crystal & system & functional & remark & result \\
\hline
an isolated pair of neutral Fe and Co atoms & lowest electronic state found, relative to the separate atoms & scalar-relativistic MP2 & not checked against measurements & E$_{int}$ at R = 0.25 Å 7590.6 eV; E$_{int}$ at R = 0.3 Å 4893.9 eV; E$_{int}$ at R = 0.35 Å 3329.1 eV; E$_{int}$ at R = 0.4 Å 2361.0 eV; E$_{int}$ at R = 0.45 Å 1628.4 eV; E$_{int}$ at R = 0.5 Å 1130.8 eV \\
RhCl3 adsorbed on Al/Rh-terminated RhAl(110) & - & RPBE//rev-vdW-DF2 & the same calculation in rev-vdW-DF2 missed its lab check on binding energies; some starts fell apart, so it may be short-lived & harmonic Gibbs free energy of adsorption at 10 Pa and 200 °C -1.60 eV; harmonic Gibbs free energy of adsorption at 10 Pa and 300 °C -1.32 eV; harmonic Gibbs free energy of adsorption at 10 Pa and 400 °C -1.05 eV \\
zinc blende aluminum phosphide & Be$_{Al}$ center, q = -1 & HSE06 (partly with r²SCAN force constants) + T-matrix & not checked against measurements; the defect's scattering is probably a little low; a weak resonance can come from the cell's size & resonance frequency for phonon scattering 6.4 THz \\
the reaction RuCl4(g) + 2 SiH4(g) → Ru(s) + 2 SiCl2(g) + 4 H2(g) & - & ωB97M-V with measured sublimation enthalpies & this method missed its lab check & reaction enthalpy at 298 K -3.30 eV \\
bare Ir(111) & Co atom (in C5H5Co; bonded to 5 C, and to 3 Ir of the surface) of reacted CoCp(CO)2 (split into C5H5Co (on Ir) and 2 × CO (on Ir)), coverage 0.98 per nm² & RPBE ΔSCF on r²SCAN+rVV10 geometries & not checked against measurements; other products may be lower; less sure for a transition metal in a compound & core-level Co 2p3/2 binding-energy shift (relative to Co bonded to 7 C in gaseous CoCp(CO)2, after adding the adsorbate-free surface's work function) -2.54 eV \\
amorphous In-Ga-Zn oxide (In:Ga:Zn = 1:1:2) & O atom (of a hydroxyl; neighbours Ga at 2.07 Å (which has 5 O), In at 2.21 Å (6 O), In at 2.46 Å (5 O); H at 0.986 Å; 0.99 Å from the defect) at interstitial H (charge -1; as a hydroxyl; nearest metals Ga at 2.5 Å, In at 2.7 Å, Ga at 2.8 Å, In at 3.0 Å and Zn at 3.1 Å) & LAK on r²SCAN geometries & such values missed their lab check; a learned potential made the glass; the structure isn't a minimum in HSE06; metals trap two of the electrons, and in HSE06 such forms are almost never as stable as charge +1; includes a lasting rearrangement of the glass & oxygen-17 quadrupolar coupling C_Q -5.20 MHz; quadrupolar asymmetry parameter η$_{Q}$ 0.42 \\
amorphous indium zinc oxide with an atomic In:Zn ratio of 1:5 & O atom (neighbours In at 2.10 Å (which has 5 O), Zn at 2.12 Å (4 O), In at 2.15 Å (6 O), In at 2.18 Å (5 O); 2.73 Å from the defect) at interstitial H (charge -1; as H on metal; nearest metals Zn at 1.7 Å, Zn at 1.9 Å, In at 2.5 Å, Zn at 2.6 Å and Zn at 2.7 Å) & r²SCAN & such values missed their lab check; a learned potential made the glass; usually not the lowest form at this charge & oxygen-17 quadrupolar coupling C_Q 1.90 MHz; quadrupolar asymmetry parameter η$_{Q}$ 0.04 \\
antipolar orthorhombic (Pbca) Hf$_{0.5}$Zr$_{0.5}$O$_{2}$ doped with 6.25 cat.% Si & epitaxially strained to the (001) plane of the polar phase at +2% biaxial strain, in its own lowest-energy orientation, single Hf$_{15}$Zr$_{15}$Si$_{2}$O$_{64}$ SQS & r²SCAN+rVV10 & not checked against measurements & relative phase energy with the monoclinic film taken as zero 95.4 meV per formula unit \\
gaseous FeBr(CO)2 & name: bromodicarbonyliron & r²SCAN-D4//ωB97X-D3(BJ) & not checked against measurements & first VDE of the corresponding monoanion 2.88 eV \\
an extra Mg atom in amorphous Al2O3 & charge 0, mean over cells' lowest sites & DD-PBE0 on r²SCAN geometries & not checked against measurements; a learned potential made the glass; charge or spin leaves the guest in some cells & solution energy relative to a free Mg atom -0.91 eV \\
amorphous indium gallium oxide with an atomic In:Ga ratio of 1:2 & O atom (bonded to 3 Ga at 1.82 to 1.96 Å), pristine, quenched model 2 & HSE06 on r²SCAN geometries & such values missed their lab check; a learned potential made the glass & oxygen-17 quadrupolar coupling C_Q 6.42 MHz \\
the reaction Al(CH3CH(CH2)CH3)2* → Al(CH3CH(CH2)CH3)* + CH3CH(CH2)CH3* on Al-terminated θ-CuAl2(001) & - & optB88-vdW//rev-vdW-DF2 & this method puts whole depositions too far uphill & energy of reaction with all species adsorbed separately -0.02 eV \\
second intermediate in the aqueous cleavage of the Si-O bond of SiF-O at a corner of the cage Si4O6, whose other corners bear H (a cluster model of SiO2) by water & 3 further explicit waters, in pure water, associative path; at this point: adduct & B3LYP-D4/C-PCM & - & length of the Si–O bond to the leaving group 1.785 Å \\
tetragonal P4mm BaTiO$_{3}$(001) slab between two Co-terminated CoAl(001) contacts held at the same potential & 16 cation planes thick, ending in TiO2 below and BaO above, CsCl-type CoAl strained to fit the film, abrupt single-domain model, polarized away from the top interface & r²SCAN+rVV10 & not checked against measurements & relative change in out-of-plane lattice spacing from bulk to film center at the same in-plane lattice -0.5 %; average out-of-plane polar off-centering of cations relative to anions in the bulk 0.14 Å \\
β-Si$_{3}$N$_{4}$(0001) slab terminated by 6.0 NH$_{2}$ and 6.0 NH per square nanometer of surface & surface N atom (bonded to 2 H and Si, and to Ga of the adsorbate; donating an H bond to N; level with the adsorbate-free surface's top heavy atom) beside intact adsorbed GaEt3, 0.67 nm⁻² coverage & r²SCAN+rVV10 & - & d_N-H 1.02 Å; d_N-Si 1.77 Å; substrate–adsorbate bond distance d(N–Ga) 2.14 Å; d(H···N) of the donated H-bond 2.06 Å \\
antipolar orthorhombic Hf$_{0.5}$Zr$_{0.5}$O$_{2}$ (Pbca) with 6.25 cat.% La, 6.25 cat.% Sc and charge-compensating oxygen vacancies (3.12% of O sites) & σ = 0, single SQS configuration, Hf$_{14}$Zr$_{14}$La$_{2}$Sc$_{2}$O$_{62}$ & r²SCAN+rVV10 & - & cell volume normalized per cation site 33.84 Å³ \\